Computed values

| formula | symmetry | case | method | remark | result |
|---|---|---|---|---|---|
| monoclinic Bi2O4Sr | #12 | - | BLYP+D3 | - | electron effective mass 1.44 m_e |
| SrPdAl2 | P21/m | - | DFT (PBEsol) | doubtful: it relaxed to a cell whose proportions differ from the given one's by over 8% | ΔEf -0.6 eV atom⁻¹ |
| hexagonal Bi2GeN | #194 | using the Sc2GeN cell parameters | DFT (r2SCAN) | - | average distance from each atom to its closest neighbor 2.447 Å; mean bond length between the Bi site and its 3 nearest neighbours 2.365 Å |
| monoclinic B2Cu2S3Se | #7 | - | hybrid DFT (HSE06) | - | ρ 4.543 g/cm^3; average distance from each atom to its closest neighbor 2.034 Å; unit-cell edge length a 5.763 Å; cell parameter along the b axis 7.223 Å; cell parameter along the c axis 5.839 Å; lattice parameter β (conventional cell) 103.1 deg |